a polycrystalline bcc Mo interconnect line with no liner, trench twice as deep as wide, 295 K, diffuse walls, grains as long as the conductor is wide by r²SCAN + a Boltzmann-Landauer line model (remark: not checked against measurements; some of the line model's inputs missed their lab checks) → resistivity from phonon scattering 5.29 μΩ cm, resistivity added by wall scattering (10 nm wide trench) 4.61 μΩ cm, resistivity added by wall scattering (20 nm wide trench) 2.26 μΩ cm